DFT results

## Ba2PdTiO6 (Fm-3m)
r2SCAN+rVV10 results
incompressibility: 176 GPa

## Rb₂Sc₆Se₉ (P-31m)
DFT-r2SCAN results
incompressibility: 43 GPa